| Compound | Symmetry | Method | Remark | Result |
|---|---|---|---|---|
| Ag₁₂Zn₁₁In₁₂WSe₃₆ | Cm | r2SCAN+rVV10 | - | maximum local magnetic moment 0.18 μB; magnetization 0.00 T; unsigned degree of spin polarisation at E_F 78 %; ferromagnetic stabilization energy relative to the lowest competing magnetic order 9 meV per magnetic atom |
| Ra7Co6O19 | C2/m | r2SCAN meta-GGA | the magnetic order is undecided | maximum local magnetic moment 0.87 μB; magnetization 0.00 T; ferromagnetic stabilization energy relative to the lowest competing magnetic order 0.0 meV per magnetic atom |